Simulation summary

Co guest atoms at the symmetric (10-11)[1-210] tilt boundary of hcp Ru, with 1.52 solute atoms per square nanometre by r²SCAN (remark: this method missed its lab check) -> segregation energy from its most stable site in bulk Ru (negative if bound) (most stable site) -0.43 eV